Simulation summary

Calculations on an H atom (neighbours Zn at 1.72 Å (which has 3 O), In at 1.99 Å (5 O); nearest O at 2.83 and 2.83 Å) at an O vacancy holding one H (charge -1; as H on metal; the missing O was bonded to 2 In and 2 Zn; nearest metals Zn at 2.1 Å, In at 2.2 Å, In at 2.3 Å, Zn at 2.3 Å and Ga at 3.4 Å) in a-InGaZnO4 (low density, 5.24 g/cc) with LAK on r²SCAN geometries (remark: such values missed their lab check, which had only other elements; a learned potential made the glass; it may ionize in a larger cell; metals trap two of the electrons, and in HSE06 such forms are almost never as stable as charge +1) yield a ²H quadrupole coupling constant C_Q of 0.056 MHz and a quadrupole asymmetry parameter η of 0.16.